| Formula | Symmetry | System | Theory | Remark | Result |
|---|---|---|---|---|---|
| m-WO₃(001), clean before modification, with 2.8 O nm⁻² converted to 2 Br each | - | reaction O(surface) + 2 HBr(g) → 2 Br(surface) + H2O(g), surface area of 1.08 nm² per cell | r²SCAN+rVV10 | not checked against measurements | mean reaction energy between zero coverage and this coverage -0.78 eV; average reaction energy from 1.8 per nm² to this coverage -0.81 eV |
| dehydrated amorphous SiO₂ surface exposing strained silicon atoms and bearing 1.4 free OH groups per square nanometer | - | surface Si atom (bonded to 4 O, and to O of the adsorbate; 1.5 Å below the adsorbate-free surface's top heavy atom) beside intact adsorbed Si(OEt)4, 0.69 nm⁻² coverage | r²SCAN ΔSCF on r²SCAN+rVV10 geometries | its lab check passed, but had no case like this; one small patch, and a learned potential made the glass; the surface is metastable, as it has a lower form; at best metastable, as a reacted form is lower | binding energy Eb of the silicon 2p3/2 level with respect to the vacuum level of the surface without adsorbates (calibrated to one measured line) 109.44 eV; binding energy offset of the silicon 2p3/2 photoemission peak from the substrate's own peak 0.63 eV; ΔBE_initial(Si 2p3/2) vs. substrate peak 0.93 eV; final-state component of the Si 2p3/2 CLS (referenced to the substrate line) -0.30 eV |
| monoclinic HfO2 | P21/c | In on Hf's site next to Ti on Hf's site, charge 0, spin 1/2, about C1 symmetry, nucleus: Hf with 7 O at 2.03 to 2.24 Å, 3.94 Å from the atom with the most spin | r²SCAN on HSE06 geometries | hardly checked against measurements for such a metal; a lower, rearranged state exists; the isotropic part lacks core polarization | Hf-177 isotropic HFCC -2.66 MHz; dipolar ¹⁷⁷Hf hyperfine coupling constant T (A∥ = a_iso + 2T) -0.06 MHz |
| a-In–Ga–Zn–O with cation ratio In:Ga:Zn = 2:1:3 | - | O atom (bonded to 1 In, 1 Ga and 1 Zn; to 2 In, 1 Ga and 1 Zn without the defect; 2.39 Å from the defect) at an O vacancy holding two H (charge 0; as two H on metals; the missing O was bonded to 4 In; nearest metals In at 2.2 Å, In at 2.3 Å, In at 2.4 Å, In at 2.8 Å and Zn at 3.0 Å) | HSE06 on r²SCAN geometries | such values missed their lab check; a learned potential made the glass | ¹⁷O quadrupole coupling C_Q (eQV_zz/h) 5.31 MHz |